Computed values

With DFT (r2SCAN), we obtain for NbW3 (space group Fm-3m) an average Bader volume of Nb of 13.5 Å³ and an average Bader volume of W of 17.3 Å³. Calculations on MnPt2Cu (space group P4/mmm, No. 123) with DFT (r2SCAN) yield an average Bader volume of Mn of 9.8 Å³, an average Bader volume of Pt of 18.0 Å³ and an average Bader volume of Cu of 10.7 Å³. Calculations on HoPd2Si2 (space group I4/mmm, No. 139) with DFT (r2SCAN) yield an average Bader volume of Ho of 15.9 Å³, an average Bader volume of Pd of 18.6 Å³ and an average Bader volume of Si of 15.4 Å³. With DFT (r2SCAN), we obtain for Sr4Al5 (space group P63/mmc) an average Bader volume of Sr of 23.9 Å³ and an average Bader volume of Al of 32.6 Å³. Calculations on Cs2ReI2Br4 (space group I4/mmm) with r2SCAN+rVV10 yield an average Bader volume of Cs of 37.4 Å³, an average Bader volume of Re of 15.7 Å³, an average Bader volume of I of 44.6 Å³ and an average Bader volume of Br of 36.3 Å³. With DFT (r2SCAN), we obtain for Hf3RuN (space group Cmcm) an average Bader volume of Hf of 14.4 Å³, an average Bader volume of Ru of 25.6 Å³ and an average Bader volume of N of 12.1 Å³. Calculations on C10H17N3O6 (space group P-1) with r2SCAN+rVV10 yield an average Bader volume of C of 9.3 Å³, an average Bader volume of H of 5.5 Å³, an average Bader volume of O of 16.8 Å³ and an average Bader volume of N of 7.1 Å³. Calculations on RuV3S6 (space group P-1, No. 2) with DFT (r2SCAN) yield an average Bader volume of Ru of 13.7 Å³, an average Bader volume of V of 9.1 Å³ and an average Bader volume of S of 20.6 Å³. Calculations on ZrCoAl4 (space group Pmma, No. 51) with DFT (r2SCAN) yield an average Bader volume of Zr of 16.7 Å³, an average Bader volume of Co of 29.9 Å³ and an average Bader volume of Al of 11.9 Å³. Calculations on Bi2Sn3S8 (space group C2/m, No. 12) with r2SCAN+rVV10 yield an average Bader volume of Bi of 25.2 Å³, an average Bader volume of Sn of 16.9 Å³ and an average Bader volume of S of 30.0 Å³. Calculations on FeCoNi3 (space group Cmcm) with DFT (r2SCAN) yield an average Bader volume of Fe of 10.2 Å³, an average Bader volume of Co of 10.7 Å³ and an average Bader volume of Ni of 11.1 Å³. With DFT (r2SCAN), we obtain for La2Rh5Ge4 (space group Fmmm, No. 69) an average Bader volume of La of 21.8 Å³, an average Bader volume of Rh of 19.4 Å³ and an average Bader volume of Ge of 16.1 Å³. With r2SCAN+U, we obtain for Sr3Mn2PuO9 (space group P-3m1, No. 164) an average Bader volume of Sr of 16.2 Å³, an average Bader volume of Mn of 6.7 Å³, an average Bader volume of Pu of 14.7 Å³ and an average Bader volume of O of 12.7 Å³. With DFT (r2SCAN), we obtain for Sr6CaMg2 (space group C2/m, No. 12) an average Bader volume of Sr of 41.7 Å³, an average Bader volume of Ca of 30.6 Å³ and an average Bader volume of Mg of 68.4 Å³. Calculations on V2Se3 (space group P-1, No. 2) with DFT (r2SCAN) yield an average Bader volume of V of 10.6 Å³ and an average Bader volume of Se of 26.9 Å³. With DFT (r2SCAN), we obtain for AgCu8Se6 (space group R-3, No. 148) an average Bader volume of Ag of 18.4 Å³, an average Bader volume of Cu of 12.8 Å³ and an average Bader volume of Se of 26.2 Å³. With r2SCAN+rVV10, we obtain for SnCl4·8H2O (space group C2/c, No. 15) an average Bader volume of Sn of 11.5 Å³, an average Bader volume of O of 17.7 Å³, an average Bader volume of H of 1.8 Å³ and an average Bader volume of Cl of 32.2 Å³. With r2SCAN+rVV10, we obtain for C8H18N4O4 (space group P2_1/c, No. 14) an average Bader volume of C of 8.2 Å³, an average Bader volume of H of 6.0 Å³, an average Bader volume of O of 13.7 Å³ and an average Bader volume of N of 9.5 Å³. Calculations on Cs2NbSBr5 (space group I4mm, No. 107) with r2SCAN+rVV10 yield an average Bader volume of Cs of 36.2 Å³, an average Bader volume of Nb of 12.4 Å³, an average Bader volume of S of 33.4 Å³ and an average Bader volume of Br of 36.1 Å³. Calculations on PaCuPO (space group P4/nmm) with DFT (r2SCAN) yield an average Bader volume of Pa of 17.6 Å³, an average Bader volume of Cu of 11.7 Å³, an average Bader volume of P of 19.2 Å³ and an average Bader volume of O of 10.7 Å³. With r2SCAN+U, we obtain for Sr5Fe5O14 (space group Pmmm) an average Bader volume of Sr of 15.4 Å³, an average Bader volume of Fe of 7.7 Å³ and an average Bader volume of O of 12.3 Å³. With DFT (r2SCAN), we obtain for Cu2Ni3Se8 (space group C2/m, No. 12) an average Bader volume of Cu of 13.0 Å³, an average Bader volume of Ni of 10.6 Å³ and an average Bader volume of Se of 22.9 Å³. With DFT (r2SCAN), we obtain for Rh3Zn2Ga (space group P4/mmm, No. 123) an average Bader volume of Rh of 16.2 Å³, an average Bader volume of Zn of 10.5 Å³ and an average Bader volume of Ga of 10.5 Å³. With DFT (r2SCAN), we obtain for Pt12CuSn3 (space group P4/mmm) an average Bader volume of Pt of 16.9 Å³, an average Bader volume of Cu of 10.2 Å³ and an average Bader volume of Sn of 13.4 Å³. Calculations on Mg2IrAg (space group P4/mmm, No. 123) with DFT (r2SCAN) yield an average Bader volume of Mg of 5.4 Å³, an average Bader volume of Ir of 28.4 Å³ and an average Bader volume of Ag of 25.9 Å³. With DFT (r2SCAN), we obtain for Sm3Os2O10 (space group P-1, No. 2) an average Bader volume of Sm of 15.0 Å³, an average Bader volume of Os of 9.8 Å³ and an average Bader volume of O of 12.1 Å³. With r2SCAN+rVV10, we obtain for AgCd2AlTe4 (space group I-42m, No. 121) an average Bader volume of Ag of 25.7 Å³, an average Bader volume of Cd of 24.2 Å³, an average Bader volume of Al of 8.5 Å³ and an average Bader volume of Te of 44.1 Å³. With r2SCAN+U, we obtain for MgMnGa2O6 (space group R3, No. 146) an average Bader volume of Mg of 4.5 Å³, an average Bader volume of Mn of 6.7 Å³, an average Bader volume of Ga of 7.2 Å³ and an average Bader volume of O of 11.8 Å³. With DFT (r2SCAN), we obtain for Zr2NbIn (space group P4/mmm, No. 123) an average Bader volume of Zr of 17.8 Å³, an average Bader volume of Nb of 23.2 Å³ and an average Bader volume of In of 26.5 Å³. Calculations on La5Au2O2 (space group Fmmm, No. 69) with r2SCAN+rVV10 yield an average Bader volume of La of 25.8 Å³, an average Bader volume of Au of 39.1 Å³ and an average Bader volume of O of 14.4 Å³. Calculations on Ac3UO6Cl3 (space group P63/m) with DFT (r2SCAN) yield an average Bader volume of Ac of 21.2 Å³, an average Bader volume of U of 14.3 Å³, an average Bader volume of O of 13.1 Å³ and an average Bader volume of Cl of 27.8 Å³. With DFT (r2SCAN), we obtain for CaAgSF (space group P4/nmm) an average Bader volume of Ag of 17.6 Å³, an average Bader volume of Ca of 12.5 Å³, an average Bader volume of S of 25.4 Å³ and an average Bader volume of F of 12.9 Å³.